Computed values

the gas-phase reaction BMe2(iPr) → BMe2 + iPr was studied in a collision-limit estimate on CCSD(T)//PBE0-D3(BJ) (remark: not checked against measurements), where its log10 of an upper bound on the high-pressure rate constant in s⁻¹ (200 °C) equals -24.4, its log10 of an upper bound on the high-pressure rate constant in s⁻¹ (300 °C) equals -16.7 and its log10 of an upper bound on the high-pressure rate constant in s⁻¹ (400 °C) equals -11.2.
Within r2SCAN+rVV10, the reaction NH2* + H* → NH3(g) (recombinative desorption) at two neighbouring top atoms (Ga-NH2 and Ga-H) on otherwise H-covered GaN(0001) surface at −3.0% biaxial in-plane strain (H on three top atoms in four, 0.99 nm² cell) (remark: the surface rearranged as it relaxed) is found to have a zero-point correction to the activation barrier of -0.09 eV and a zero-point correction to the reaction energy (to the separated products) of -0.04 eV.